Computed values

- H-loss channel forming AsH(NiPr2)⁻ in DEA to gaseous AsH2(NiPr2): ωB97M-V//ωB97X-D3(BJ) (remark: not checked against measurements) thermochemical threshold energy at 0 K 1.87 eV
- gas-phase ion-pair formation e⁻ + Zr(NMe2)3(OSiH3) → Zr(NMe2)3⁺ + SiH3O⁻ + e⁻: r2SCAN-D4//ωB97X-D3(BJ) (remark: not checked against measurements) thermochemical threshold energy at 0 K 7.70 eV
- gas-phase ion-pair formation e⁻ + Zr(NMe2)(OH) → Zr(OH)⁻ + NMe2⁺ (rearranged) + e⁻: B2GP-PLYP-D3(BJ)//ωB97X-D3(BJ) (remark: not checked against measurements; a ground state's spin is unsure; spin-contaminated) thermochemical threshold energy at 0 K 9.18 eV
- the gas-phase dissociative electron attachment e⁻ + NbF5(SMe2) → NbF4(SMe2)⁻ (as loosely held pieces) + F: B2GP-PLYP-D3(BJ)//ωB97X-D3(BJ) (remark: not checked against measurements) thermochemical threshold energy at 0 K 4.39 eV